First-principles data

At the MACE-MPA-0 (machine-learned potential) level, Cd₂SnSiN₄ (Pc, no. 7) (under +3% shear between [010] and [001]) shows a strain energy of 2.404 meV/atom and a shear component of the stress tensor of 1.818 GPa.